Relaxed structures from a DFT study of these cases:
- a Si dangling bond (backed by three Si) with added SH near the interface of Al2O3 on Si(001)
- a Si dangling bond (backed by three Si) near the interface of Al2O3 on Si(001)

They can include metastable forms and reference structures, such as a clean host or a free molecule. Learned potentials proposed many of the starting structures, and made any amorphous part.

A periodic cell (Al54H4O93SSi104), relaxed in r2SCAN:
256
Lattice="10.8885 0 0 0 10.8885 0 0.0498 0.3116 31.9149" pbc="T T T"
O 1.459 4.247 0.022
O 4.044 7.091 0.098
Si 8.371 2.576 0.546
Si 0.243 5.294 0.517
Si 5.113 5.918 0.528
Si 6.013 10.428 0.487
Si 7.744 8.761 0.623
Si 10.699 0.437 0.678
Si 2.571 3.189 0.675
Si 3.052 8.253 0.703
Si 6.873 1.333 1.836
Si 1.391 6.959 1.792
Si 6.816 6.972 1.826
Si 1.442 1.55 1.94
Si 9.574 4.162 1.864
Si 9.499 9.69 1.871
Si 4.111 4.336 1.97
Si 4.323 9.676 1.988
Si 5.523 2.837 3.138
Si 8.217 5.589 3.147
Si 2.854 0.156 3.214
Si 0.044 8.31 3.157
Si 8.216 0.131 3.337
Si 0.019 2.854 3.306
Si 2.715 5.657 3.296
Si 5.555 8.266 3.359
Si 6.869 4.214 4.524
Si 9.57 6.954 4.546
Si 1.432 9.671 4.526
Si 4.167 1.535 4.583
Si 1.393 4.245 4.628
Si 9.579 1.497 4.663
Si 4.118 6.955 4.653
Si 6.892 9.638 4.695
Si 0.089 0.123 5.935
Si 2.783 2.873 5.948
Si 5.506 5.557 5.925
Si 5.502 0.156 5.973
Si 8.207 2.888 5.957
Si 0.033 5.611 5.956
Si 2.761 8.336 5.957
Si 8.26 8.279 5.998
Si 1.427 1.491 7.307
Si 6.868 1.517 7.332
Si 4.15 4.223 7.301
Si 9.572 4.24 7.32
Si 6.859 6.914 7.314
Si 1.414 6.966 7.317
Si 4.125 9.678 7.322
Si 9.632 9.667 7.312
Si 2.768 0.135 8.686
Si 8.264 0.143 8.657
Si 0.048 2.851 8.658
Si 5.497 2.882 8.674
Si 2.797 5.591 8.651
Si 8.22 5.582 8.693
Si 0.075 8.327 8.687
Si 5.497 8.298 8.66
Si 4.139 1.504 10.003
Si 1.422 4.223 9.988
Si 4.152 6.932 10.046
Si 9.581 6.984 10.016
Si 6.898 9.658 9.992
Si 9.59 1.5 10.068
Si 6.864 4.221 10.052
Si 1.414 9.67 10.078
Si 5.562 0.171 11.305
Si 2.767 2.85 11.346
Si 0.059 5.607 11.315
Si 8.194 2.848 11.425
Si 5.552 5.604 11.426
Si 2.78 8.283 11.402
Si 8.224 8.313 11.409
Si 0.045 0.132 11.46
Si 4.25 9.67 12.611
Si 4.179 4.162 12.673
Si 9.554 4.309 12.669
Si 1.388 6.902 12.743
Si 1.431 1.527 12.77
Si 6.84 1.463 12.811
Si 6.924 6.957 12.84
Si 9.525 9.67 12.83
Si 10.866 2.976 14.008
Si 2.829 5.5 13.981
Si 2.945 11.006 13.964
Si 5.466 2.844 14.148
Si 10.867 8.227 14.12
Si 5.556 8.416 14.091
Si 8.287 5.563 14.222
Si 8.146 11.019 14.262
Si 4.166 6.95 15.22
Si 1.52 9.634 15.161
Si 9.479 1.71 15.435
Si 1.457 4.19 15.36
Si 6.837 4.175 15.525
Si 4.127 1.456 15.551
Si 9.589 6.931 15.707
Si 6.773 9.665 15.741
Si 0.495 0.597 16.072
Si 2.158 2.248 16.527
Si 5.663 5.863 16.634
Si 2.692 8.128 16.558
Si 0.526 5.797 16.761
Si 5.594 0.416 17.121
Si 7.944 2.718 17.067
O 1.548 7.054 17.12
Si 7.933 8.061 17.082
O 6.806 6.861 17.322
O 6.977 1.358 17.541
H 4.843 5.296 17.722
O 3.587 8.723 17.742
H 0.42 9.421 17.744
S 10.684 10.597 17.902
O 2.093 2.226 18.183
O 0.467 5.019 18.205
O 8.255 3.363 18.491
O 8.433 8.676 18.485
O 5.167 0.375 18.755
Al 1.571 0.699 19.328
Al 1.071 3.541 19.255
Al 6.982 0.881 19.47
Al 3.521 8.481 19.475
O 1.908 9.825 19.513
O 2.51 4.572 19.588
O 5.321 7.683 19.611
O 8.721 0.618 19.737
O 0.347 1.987 19.754
O 5.436 4.717 19.829
Al 1.161 5.973 19.768
O 7.879 5.657 19.861
Al 6.205 6.235 19.978
Al 8.624 9.618 20.005
O 10.692 7.155 20.129
O 2.246 7.373 20.056
Al 7.555 3.82 20.161
O 6.531 2.312 20.334
O 6.865 10.15 20.359
Al 4.405 0.244 20.463
O 2.866 1.104 20.513
Al 0.897 8.664 20.476
Al 3.917 4.423 20.578
O 0.283 4.614 20.576
Al 9.803 1.625 20.692
Al 9.093 6.639 20.715
O 4.247 9.448 20.796
O 10.248 9.634 20.77
Al 5.93 8.72 21
O 8.126 8.135 21.131
O 9.034 3.161 21.177
O 4.126 3.049 21.661
O 6.095 6.662 21.765
O 5.213 0.751 21.964
O 3.398 5.497 21.997
O 10.579 0.925 22.097
Al 2.794 1.927 22.078
Al 5.835 2.512 22.1
O 6.902 4.073 22.069
Al 10.421 4.44 22.147
O 9.067 5.69 22.237
O 1.366 9.162 22.19
O 1.507 3.122 22.417
Al 10.641 10.029 22.547
Al 4.646 6.472 22.734
O 6.217 9.143 22.771
O 7.361 1.68 22.921
Al 8.189 8.454 22.92
Al 6.667 10.939 22.927
Al 8.311 3.136 22.984
Al 2.167 4.657 22.983
O 0.711 5.622 23.047
Al 7.212 5.589 23.101
O 9.986 8.31 23.203
O 2.164 0.894 23.342
O 3.988 7.956 23.295
O 8.36 10.229 23.267
Al 0.421 1.826 23.533
O 10.057 3.183 23.458
Al 2.44 8.749 23.468
O 5.291 2.741 23.991
O 5.48 5.578 23.973
Al 10.904 6.998 23.964
O 7.647 7.149 23.978
O 7.937 4.359 24.32
Al 4.99 9.182 24.299
O 10.767 10.798 24.283
O 2.987 4.144 24.438
O 5.744 10.834 24.528
O 1.47 7.822 24.62
Al 4.75 4.221 24.715
O 3.212 9.766 24.744
Al 9.142 10.485 24.859
Al 2.134 0.44 25.096
Al 5.068 1.427 25.104
O 1.03 2.064 25.312
O 10.248 6.158 25.369
Al 8.863 5.065 25.602
O 3.436 1.578 25.707
Al 7.393 7.678 25.667
O 5.707 8.289 25.671
O 8.543 9.051 25.717
Al 2.312 3.165 25.86
O 8.568 0.618 26.201
Al 1.995 8.434 26.239
O 4.493 4.352 26.495
O 7.716 6.097 26.462
O 1.437 10.216 26.455
O 5.87 2.02 26.577
O 1.844 4.914 26.564
O 9.865 4.225 26.821
O 3.466 7.439 26.786
Al 0.275 5.744 26.926
Al 3.386 5.704 27.075
Al 7.353 1.373 27.181
O 0.792 7.517 27.212
Al 5.181 8.111 27.438
Al 8.224 9.751 27.382
O 2.732 2.896 27.742
Al 4.721 2.867 27.686
O 7.247 8.289 27.703
Al 0.403 10.86 27.751
Al 9.668 2.976 28
O 9.933 9.721 27.979
O 7.958 2.648 28.185
Al 7.61 6.587 28.189
O 7.046 10.889 28.219
O 10.613 1.518 28.341
O 5.652 6.542 28.278
O 4.673 9.426 28.397
O 9.428 6.886 28.549
Al 10.635 8.13 28.51
O 0.509 5.223 28.692
O 4.425 1.354 28.781
Al 1.902 4.194 28.88
O 3.312 5.278 28.859
O 1.795 10.938 28.937
Al 2.697 1.54 28.951
O 5.596 3.774 28.965
Al 5.449 10.757 29.123
O 7.955 5.219 29.306
Al 4.998 5.396 29.425
Al 7.278 3.633 29.537
Al 9.806 5.404 29.626
O 9.9 3.51 29.691
O 1.641 2.689 29.899
O 0.563 8.575 29.912
Al 10.847 2.071 30.181
Al 1.408 9.939 30.379
O 5.712 10.926 30.838
O 0.396 0.425 31.031
O 5.537 5.545 31.037
O 7.531 3.152 31.159
O 10.289 6.016 31.171
H 8.212 8.697 31.152
H 3.441 2.883 31.511
O 2.64 9.622 31.494
O 9.787 1.981 31.883

A periodic cell (Al54H4O93SSi104), relaxed in r2SCAN:
256
Lattice="10.8885 0 0 0 10.8885 0 0.0498 0.3116 31.9149" pbc="T T T"
O 1.464 4.249 0.019
O 4.043 7.089 0.099
Si 8.373 2.578 0.546
Si 0.248 5.296 0.518
Si 5.114 5.917 0.529
Si 6.013 10.429 0.486
Si 7.744 8.759 0.623
Si 10.701 0.435 0.675
Si 2.572 3.189 0.678
Si 3.052 8.252 0.705
Si 6.875 1.331 1.836
Si 1.394 6.958 1.798
Si 6.817 6.97 1.827
Si 1.442 1.548 1.941
Si 9.578 4.161 1.864
Si 9.5 9.688 1.871
Si 4.112 4.335 1.974
Si 4.324 9.675 1.989
Si 5.523 2.833 3.142
Si 8.217 5.586 3.149
Si 2.853 0.153 3.216
Si 0.043 8.307 3.161
Si 8.216 0.127 3.339
Si 0.02 2.851 3.309
Si 2.716 5.653 3.301
Si 5.554 8.263 3.361
Si 6.87 4.209 4.527
Si 1.432 9.667 4.53
Si 4.166 1.53 4.588
Si 1.394 4.239 4.634
Si 9.569 6.949 4.551
Si 9.58 1.492 4.666
Si 4.119 6.951 4.659
Si 6.892 9.633 4.698
Si 0.089 0.117 5.942
Si 5.506 5.55 5.931
Si 5.5 0.149 5.978
Si 2.782 2.866 5.956
Si 8.207 2.882 5.961
Si 0.031 5.604 5.962
Si 2.761 8.33 5.962
Si 8.258 8.273 6.004
Si 1.426 1.484 7.318
Si 6.868 1.509 7.336
Si 4.151 4.216 7.308
Si 9.57 4.233 7.327
Si 6.858 6.905 7.322
Si 1.414 6.958 7.322
Si 4.124 9.671 7.33
Si 9.632 9.659 7.319
Si 2.767 0.124 8.697
Si 8.263 0.134 8.663
Si 0.045 2.845 8.669
Si 5.497 2.872 8.68
Si 2.795 5.584 8.658
Si 8.217 5.572 8.703
Si 0.073 8.315 8.694
Si 5.495 8.288 8.669
Si 4.143 1.493 10.012
Si 1.421 4.217 9.997
Si 9.581 6.97 10.027
Si 6.901 9.645 9.998
Si 9.586 1.491 10.078
Si 6.861 4.208 10.064
Si 4.148 6.923 10.058
Si 1.411 9.656 10.087
Si 5.564 0.153 11.313
Si 0.059 5.596 11.332
Si 2.767 2.84 11.35
Si 8.189 2.835 11.441
Si 5.546 5.592 11.436
Si 2.772 8.269 11.42
Si 8.225 8.3 11.419
Si 0.041 0.119 11.465
Si 4.245 9.661 12.62
Si 4.168 4.155 12.686
Si 9.557 4.292 12.685
Si 6.835 1.443 12.828
Si 1.433 1.511 12.768
Si 1.375 6.895 12.772
Si 6.924 6.942 12.846
Si 9.526 9.658 12.842
Si 10.873 2.945 14.012
Si 2.814 5.481 14.005
Si 2.939 10.998 13.969
Si 5.544 8.392 14.094
Si 5.45 2.822 14.153
Si 8.293 5.554 14.23
Si 10.866 8.237 14.154
Si 8.149 10.998 14.28
Si 4.155 6.936 15.236
Si 1.533 9.644 15.192
Si 1.44 4.156 15.384
Si 9.525 1.665 15.451
Si 6.848 4.139 15.507
Si 4.099 1.448 15.567
Si 9.57 6.938 15.728
Si 6.753 9.634 15.749
Si 0.472 0.5 16.23
Si 2.136 2.222 16.598
Si 5.634 5.789 16.613
Si 2.683 8.132 16.572
Si 0.514 5.802 16.753
Si 5.588 0.407 17.116
Si 7.966 2.693 17.053
O 1.572 7.023 17.114
Si 7.868 8 17.111
H 9.161 10.509 17.177
O 6.766 6.777 17.335
O 6.973 1.348 17.533
H 4.793 5.197 17.674
S 10.355 10.157 17.689
O 3.571 8.738 17.766
O 0.43 5.052 18.211
O 2.187 2.325 18.256
O 8.269 3.345 18.478
O 8.268 8.605 18.554
O 5.177 0.368 18.759
Al 1.043 3.628 19.253
O 1.589 10.052 19.325
Al 1.632 0.879 19.358
Al 3.703 8.308 19.438
Al 6.965 0.89 19.465
O 2.49 4.664 19.593
O 5.403 7.662 19.576
O 8.698 0.616 19.72
O 0.304 2.042 19.654
O 5.41 4.735 19.807
Al 1.149 6.052 19.757
O 7.91 5.637 19.867
Al 6.245 6.202 19.976
O 2.231 7.485 19.98
Al 8.589 9.625 20.011
O 10.682 7.213 20.108
Al 7.605 3.8 20.151
O 6.533 2.328 20.328
Al 0.858 8.792 20.366
O 6.84 10.175 20.412
Al 4.423 11.085 20.462
O 2.905 1.09 20.557
Al 9.809 1.614 20.649
Al 3.902 4.453 20.571
O 0.273 4.675 20.584
Al 9.103 6.659 20.715
O 4.238 9.393 20.745
O 10.168 9.635 20.815
Al 5.977 8.682 21.029
O 9.052 3.152 21.168
O 8.081 8.128 21.152
O 4.139 3.086 21.657
O 6.073 6.68 21.75
O 5.188 0.759 21.968
O 10.635 0.945 22.041
O 3.386 5.53 21.991
Al 2.849 1.933 22.11
Al 5.84 2.527 22.085
O 6.919 4.085 22.06
O 1.378 9.22 22.122
Al 10.423 4.456 22.153
O 9.073 5.709 22.241
O 1.533 3.122 22.395
Al 10.645 10.049 22.527
Al 4.638 6.487 22.742
O 6.197 9.149 22.788
O 7.355 1.685 22.906
Al 8.21 8.464 22.936
Al 6.655 10.942 22.915
Al 8.318 3.133 22.977
Al 2.17 4.663 22.975
O 0.711 5.619 23.061
Al 7.223 5.593 23.105
O 9.998 8.325 23.21
O 3.975 7.973 23.288
O 8.347 10.241 23.262
O 2.19 0.902 23.358
O 10.066 3.18 23.446
Al 2.429 8.788 23.425
Al 0.435 1.825 23.516
O 5.293 2.75 23.984
O 5.486 5.584 23.964
Al 10.906 7.006 23.963
O 7.648 7.156 23.978
O 10.747 10.844 24.248
O 7.948 4.36 24.316
Al 4.983 9.191 24.302
O 2.996 4.149 24.425
O 5.739 10.846 24.528
O 1.467 7.854 24.586
Al 4.753 4.23 24.712
O 3.204 9.77 24.75
Al 9.134 10.509 24.847
Al 2.155 0.465 25.11
Al 5.082 1.443 25.107
O 1.045 2.079 25.305
O 10.246 6.171 25.367
Al 8.867 5.072 25.603
O 3.453 1.599 25.724
Al 7.396 7.69 25.669
O 5.708 8.297 25.668
O 8.544 9.068 25.704
Al 2.314 3.19 25.859
O 8.57 0.634 26.198
Al 2.006 8.458 26.205
O 1.431 10.239 26.442
O 4.489 4.365 26.49
O 1.846 4.937 26.537
O 7.715 6.103 26.458
O 5.885 2.043 26.574
O 9.871 4.234 26.82
O 3.469 7.452 26.775
Al 0.281 5.758 26.92
Al 3.379 5.718 27.07
Al 7.361 1.39 27.186
O 0.802 7.535 27.187
Al 5.179 8.119 27.432
Al 8.228 9.766 27.372
O 2.728 2.918 27.747
Al 4.723 2.88 27.68
O 7.26 8.298 27.691
Al 0.405 10.872 27.75
Al 9.677 2.99 28.004
O 9.936 9.732 27.968
O 7.967 2.662 28.191
Al 7.617 6.598 28.184
O 7.05 10.901 28.215
O 10.616 1.529 28.344
O 5.659 6.558 28.279
O 4.679 9.438 28.39
O 9.444 6.89 28.531
Al 10.645 8.141 28.489
O 0.523 5.234 28.686
O 4.428 1.366 28.772
Al 2.7 1.552 28.948
Al 1.909 4.204 28.907
O 3.315 5.294 28.856
O 1.801 10.947 28.931
O 5.6 3.788 28.958
Al 5.453 10.769 29.119
O 7.964 5.234 29.307
Al 5.002 5.41 29.421
Al 7.28 3.649 29.539
Al 9.818 5.416 29.623
O 9.914 3.524 29.693
O 1.647 2.692 29.908
O 0.572 8.583 29.891
Al 10.85 2.076 30.186
Al 1.413 9.944 30.373
O 5.711 10.932 30.836
O 0.399 0.426 31.027
O 5.538 5.547 31.036
O 7.537 3.161 31.157
O 10.301 6.027 31.168
H 8.212 8.695 31.152
H 3.446 2.883 31.516
O 2.639 9.618 31.493
O 9.789 1.981 31.879

A periodic cell (Al54H4O93SSi104), relaxed in r2SCAN:
256
Lattice="10.8885 0 0 0 10.8885 0 0.0498 0.3116 31.9149" pbc="T T T"
O 1.464 4.249 0.019
O 4.047 7.091 0.097
Si 8.374 2.576 0.545
Si 0.247 5.294 0.516
Si 5.117 5.918 0.528
Si 6.016 10.429 0.486
Si 7.747 8.762 0.622
Si 10.702 0.435 0.677
Si 2.574 3.19 0.674
Si 3.055 8.253 0.702
Si 6.876 1.333 1.836
Si 1.394 6.96 1.791
Si 6.82 6.972 1.824
Si 1.445 1.55 1.938
Si 9.578 4.162 1.862
Si 9.502 9.69 1.871
Si 4.114 4.337 1.97
Si 4.326 9.676 1.987
Si 5.526 2.837 3.138
Si 8.22 5.589 3.145
Si 2.857 0.156 3.213
Si 0.047 8.31 3.157
Si 8.218 0.131 3.336
Si 0.022 2.854 3.305
Si 2.718 5.658 3.295
Si 5.558 8.267 3.357
Si 6.872 4.214 4.523
Si 9.573 6.954 4.546
Si 1.435 9.672 4.525
Si 4.17 1.535 4.583
Si 1.396 4.245 4.627
Si 9.582 1.498 4.662
Si 4.121 6.955 4.652
Si 6.895 9.638 4.694
Si 0.092 0.123 5.935
Si 2.786 2.874 5.948
Si 5.509 5.558 5.925
Si 5.505 0.156 5.973
Si 8.21 2.888 5.956
Si 0.036 5.611 5.956
Si 2.765 8.336 5.956
Si 8.263 8.28 5.997
Si 1.429 1.493 7.307
Si 6.871 1.518 7.331
Si 4.153 4.224 7.3
Si 9.575 4.24 7.32
Si 6.862 6.915 7.313
Si 1.418 6.966 7.317
Si 4.128 9.679 7.322
Si 9.635 9.668 7.311
Si 2.77 0.136 8.685
Si 8.268 0.144 8.657
Si 0.052 2.853 8.659
Si 5.499 2.883 8.672
Si 2.801 5.592 8.652
Si 8.223 5.583 8.692
Si 0.078 8.328 8.685
Si 5.501 8.298 8.66
Si 4.142 1.505 10.001
Si 1.426 4.224 9.989
Si 4.155 6.933 10.047
Si 9.585 6.983 10.015
Si 6.903 9.658 9.991
Si 9.594 1.502 10.069
Si 6.866 4.222 10.051
Si 1.416 9.671 10.076
Si 5.565 0.172 11.303
Si 2.772 2.85 11.347
Si 0.065 5.609 11.316
Si 8.197 2.852 11.424
Si 5.556 5.605 11.427
Si 2.782 8.285 11.402
Si 8.229 8.312 11.408
Si 0.05 0.133 11.46
Si 4.252 9.673 12.609
Si 4.182 4.164 12.675
Si 9.558 4.313 12.669
Si 1.39 6.907 12.745
Si 1.438 1.524 12.771
Si 6.84 1.467 12.807
Si 6.93 6.957 12.839
Si 9.532 9.668 12.829
Si 10.869 2.974 14.003
Si 2.832 5.504 13.981
Si 2.953 11.005 13.969
Si 5.472 2.846 14.15
Si 10.876 8.234 14.126
Si 5.555 8.413 14.086
Si 8.3 5.571 14.226
Si 8.144 11.016 14.251
Si 4.172 6.948 15.224
Si 1.537 9.629 15.175
Si 9.485 1.694 15.424
Si 1.454 4.194 15.355
Si 6.848 4.178 15.522
Si 4.131 1.461 15.555
Si 9.598 6.945 15.715
Si 6.769 9.667 15.73
Si 0.516 0.598 16.063
Si 2.161 2.26 16.524
Si 5.676 5.867 16.634
Si 2.699 8.124 16.566
Si 0.531 5.8 16.761
Si 5.596 0.412 17.122
Si 7.947 2.716 17.065
O 1.573 7.035 17.124
Si 7.932 8.077 17.079
O 6.816 6.869 17.324
O 6.981 1.353 17.545
H 4.86 5.297 17.725
O 3.609 8.717 17.74
S 10.771 10.55 17.879
H 9.729 0.465 18.166
O 2.086 2.236 18.182
O 0.463 5.018 18.203
O 8.259 3.355 18.493
O 8.401 8.727 18.477
O 5.177 0.366 18.764
Al 1.573 0.704 19.318
Al 1.062 3.545 19.256
Al 6.966 0.877 19.478
Al 3.513 8.492 19.473
O 1.937 9.831 19.5
O 2.501 4.574 19.598
O 5.328 7.689 19.618
O 8.718 0.622 19.726
O 0.346 1.988 19.765
O 5.432 4.721 19.834
Al 1.155 5.979 19.764
O 7.879 5.654 19.865
Al 6.206 6.237 19.983
O 2.241 7.378 20.049
Al 8.612 9.599 20.026
O 10.686 7.162 20.124
Al 7.555 3.818 20.163
O 6.528 2.314 20.336
Al 0.893 8.676 20.445
O 6.873 10.16 20.4
Al 4.392 0.244 20.471
O 2.86 1.112 20.513
Al 3.913 4.428 20.581
O 0.266 4.623 20.573
Al 9.803 1.628 20.704
Al 9.1 6.625 20.722
O 4.244 9.448 20.804
O 10.246 9.649 20.762
Al 5.92 8.721 21.012
O 8.133 8.125 21.135
O 9.03 3.159 21.182
O 4.121 3.054 21.665
O 6.097 6.662 21.771
O 5.207 0.754 21.966
O 3.398 5.502 22
O 10.572 0.925 22.105
Al 2.782 1.938 22.076
Al 5.83 2.513 22.104
O 6.9 4.073 22.072
Al 10.43 4.434 22.155
O 9.07 5.683 22.246
O 1.366 9.167 22.175
O 1.494 3.133 22.414
Al 10.643 10.026 22.545
Al 4.646 6.473 22.738
O 6.217 9.138 22.779
O 7.36 1.678 22.919
Al 8.189 8.451 22.925
Al 6.666 10.937 22.921
Al 8.307 3.136 22.988
Al 2.169 4.662 22.986
O 0.712 5.623 23.05
Al 7.211 5.587 23.105
O 9.988 8.311 23.2
O 2.157 0.905 23.343
O 3.986 7.957 23.295
O 8.359 10.228 23.264
Al 0.414 1.822 23.543
O 10.052 3.18 23.466
Al 2.438 8.754 23.457
O 5.293 2.741 23.992
O 5.478 5.579 23.978
Al 10.903 6.999 23.964
O 7.649 7.146 23.982
O 7.932 4.357 24.325
Al 4.988 9.183 24.3
O 10.767 10.797 24.284
O 2.989 4.138 24.436
O 5.745 10.835 24.527
O 1.468 7.828 24.614
Al 4.75 4.22 24.718
O 3.21 9.772 24.734
Al 9.139 10.486 24.856
Al 2.137 0.441 25.096
Al 5.069 1.427 25.104
O 1.028 2.063 25.319
O 10.246 6.159 25.368
Al 8.862 5.065 25.603
O 3.437 1.58 25.708
Al 7.392 7.678 25.671
O 5.705 8.29 25.672
O 8.542 9.052 25.715
Al 2.311 3.166 25.862
O 8.567 0.62 26.199
Al 1.993 8.434 26.235
O 4.49 4.352 26.496
O 7.715 6.097 26.465
O 1.44 10.215 26.454
O 5.871 2.021 26.577
O 1.844 4.918 26.554
O 9.866 4.225 26.82
O 3.465 7.44 26.785
Al 0.276 5.742 26.924
Al 3.382 5.704 27.076
Al 7.354 1.375 27.181
O 0.791 7.516 27.208
Al 5.179 8.111 27.438
Al 8.225 9.753 27.381
O 2.73 2.899 27.745
Al 4.721 2.868 27.686
O 7.25 8.289 27.701
Al 0.405 10.86 27.75
Al 9.67 2.977 28
O 9.934 9.721 27.976
O 7.959 2.649 28.184
Al 7.611 6.588 28.19
O 7.047 10.89 28.218
O 10.614 1.518 28.341
O 5.652 6.544 28.28
O 4.674 9.427 28.397
O 9.43 6.886 28.549
Al 10.636 8.13 28.507
O 0.512 5.222 28.69
O 4.425 1.355 28.779
Al 1.903 4.193 28.893
O 3.312 5.279 28.859
O 1.797 10.938 28.935
Al 2.697 1.541 28.951
O 5.597 3.775 28.964
Al 5.45 10.759 29.122
O 7.957 5.22 29.307
Al 4.999 5.397 29.425
Al 7.278 3.634 29.537
Al 9.808 5.404 29.625
O 9.903 3.511 29.69
O 1.642 2.686 29.904
O 0.567 8.575 29.907
Al 10.847 2.069 30.182
Al 1.41 9.938 30.377
O 5.714 10.928 30.837
O 0.397 0.422 31.03
O 5.539 5.544 31.037
O 7.534 3.152 31.158
O 10.294 6.017 31.169
H 8.216 8.699 31.151
H 3.446 2.885 31.51
O 2.643 9.621 31.492
O 9.79 1.98 31.882
